First-principles data

[HSE06] wurtzite GaN (space group P63mc), B on Ga's site next to a vacancy of Ga, charge -1, spin 1, about C1 symmetry, nucleus: Ga with 4 N at 1.93 to 2.00 Å, 2.0 Å from the atom with the most spin: nuclear quadrupole coupling constant (NQCC) of gallium-69 = 16.2 MHz, EFG asymmetry parameter η = 0.72, Voronoi spin population of the atom = -0.005 electrons, site-projected net spin of s character (PAW sphere) = -0.005 electrons, integrated p spin density inside the atomic PAW sphere = -0.011 electrons, d contribution to the site's PAW-sphere spin magnetisation = 0.008 electrons